According to r2SCAN meta-GGA, ZrTiNb [P6̄m2] has a volume of 19.3 Å³/atom.
According to DFT (PBE), the PdNiBiSb (112̄0) surface [P3m1] (6.2 Å thick layer) has a work function of 4.44 eV.
At the PBE+D3(BJ) level, CaH2O2 [P-3m1] shows an electron effective mass of 0.49 m_e.
According to DFT (PBEsol), the SrCo₂As₂ (101) surface [I4/mmm] (11.1 Å thick layer) has a density of states within about 0.2 eV of the Fermi level of 0.710 states/eV per atom and a largest spin moment on one atom of 0.000 μB.
At the PET-OMAD-S+D3(BJ) (machine-learned potential) level, the ordered Sc₀.₅In₀.₅N (110) surface [P4/mmm] (4.6 Å thick layer) shows a surface energy of 1.52 J/m2.
At the PET-OMat-S (machine-learned potential) level, Cd₂MgZnS₂Se₂ [Fmm2] shows a shear modulus (Hill average) of 19.59 GPa, a Young's modulus (Hill average) of 52.19 GPa, a highest zone-centre vibration of the computed cell of 302.1 cm⁻¹, an energy of mixing from CdZnSSe and CdMgSSe in the Pmm2 structure of 0.692 meV/atom, a Poisson's ratio (Hill average) of 0.332 and a longitudinal speed of sound in a polycrystal of 4.230 km/s.
According to r2SCAN meta-GGA, the InAlPAs (112̄0) surface [R3m] (10.3 Å thick layer) has an electron affinity of 4.22 eV.
According to DFT (PBE), the tetragonal LaC₂ (110) surface (11.2 Å thick layer) has a mean distance to the nearest neighbour of 1.744 Å, a distance between the film's outermost nuclei of 8.456 Å and a shortest distance between two atoms of 1.288 Å.
At the DFT-LDA level, Sb substituting for Ge (next to 3 Sn and 3 Zr) in Zr4Ge3Sn [P3m1] (under +2.4% of biaxial strain in the (0001) plane (on the ordered crystal's own axes), 8.33% Sb) shows a density of states within about 0.4 eV of the Fermi level of 0.760 states/eV per atom.
At the PBE+D3(BJ) level, an isolated sheet of ZrTe₂ [P3̄m1] (number of layers: 5) shows a work function of 4.86 eV.
At the DFT (PBE) level, the Li₂TaNbO₆ (112̄0) surface [R3̄] (10.4 Å thick layer) shows a distance between the film's outermost nuclei of 10.15 Å.
At the r2SCAN meta-GGA level, TaRuO₄ [Pmmm] shows a density of states within about 0.4 eV of the Fermi level of 0.530 states/eV per atom.
According to DFT (PBEsol), the (11-20) surface of delta-WN [P-6m2] (7.1 Å film) has a mean distance to the nearest neighbour of 2.120 Å, a distance between the film's outermost nuclei of 5.540 Å and a shortest distance between two atoms of 2.083 Å.
At the DFT-LDA level, neutral Ge on the Si site (Ge_{Si}) in wurtzite Si₀.₅Ge₀.₅ (36-atom host supercell, Ge-rich regime) (remark: doubtful: it includes the strain energy of another functional's geometry) shows a formation energy of 0.01 eV.
According to MACE-MPA-0 (machine-learned potential), Ti₂NbCN₂ [Imm2] has a formation energy of -1.30 eV/atom.
According to GLLB-SC, an isolated sheet of WSSe [P3̄m1] (number of layers: 2) has a hole mass (harmonic mean over directions) of 0.736 m_e.
At the DFT (PBE) level, a neutral F vacancy (site 2 of 2) in Li2TiF6 [P42/mnm] (36-atom cell) shows a net spin moment of the cell of 1 μB and a largest spin moment on one atom of 0.306 μB.
At the r²SCAN+rVV10 level, GeSb₂S₂Te₂ [R3m] shows a formation energy of -0.12 eV/atom.
According to DFT-LDA, Hf₂TiCN₂ [P3̄m1] has a density of states within about 0.4 eV of the Fermi level of 0.323 states/eV per atom.
According to DFT (PBEsol), CdMg₂ZnS₃Se [Cm] has a formation energy of -1.01 eV/atom.
According to HSE06@PBE, a film with its surfaces parallel to the (110) planes of InP (film thickness ~8 Å) has a computed band gap of 1.83 eV.
At the DFT (PBE) level, a (110) film of HfRu (about 9 Å thick, with Ti for the outermost Hf) shows a work function of 4.43 eV.
At the DFT-LDA level, the α-KHF₂ (100) surface [I4/mcm] (8.2 Å thick layer) shows a surface energy of 0.36 J/m2.
According to DFT (PBE), neutral Te on the Cd site (Te_{Cd}) in PbCdTe₂ [R3̄m] (periodic cell with 28 atoms) has a density of states within about 0.4 eV of the Fermi level of 0.272 states/eV per atom.